Simulation summary

Within PBEsol, rhombohedral Ge$_4$Si$_3$C in R3m, #160 ((11-20) in-plane biaxial strain of +1.5%) is found to have a volume per atom of 19.3 Å3/atom.
Within r2SCAN, rhombohedral Cd$_5$Se$_4$Te in R3m, #160 ((11-20) in-plane biaxial strain of -0.5%) is found to have a volume per atom of 30.0 Å3/atom.